DFT results

When ordered Sn0.25Si0.75 [P3m1] (-1% uniaxial strain along [0001]) is calculated with evGW@r2SCAN (remark: doubtful), the computed energy band gap is 0.6 eV.

We ran WC on CaLi2In [Fm-3m] (on the lattice of CaAu2In) and found that its computed energy band gap is 0.0 eV.

We ran hybrid DFT (HSE06) on PbCd3S4 [Cm] (+2% biaxial strain in the (100) plane) and found that its computed energy band gap is 1.8 eV.

We ran HISS+SOC on CaLaZnNbO6 [P1] and found that its computed energy band gap is 5.8 eV.

When Sr2ScNbO6 [Fm-3m] is calculated with DD-r2SCANH+SOC, the computed energy band gap is 5.1 eV.

When NbRuMo2 [F-43m] is calculated with DFT (r2SCAN), the computed energy band gap is 0.0 eV.

When Cs3TlF4 [R3m] (-1% biaxial strain in the (0001) plane) is calculated with RS-DDH, the computed energy band gap is 6.9 eV.

When Lu3InS6 [R3] (on the lattice of Y3InS6) is calculated with r2SCANh, the computed energy band gap is 2.8 eV.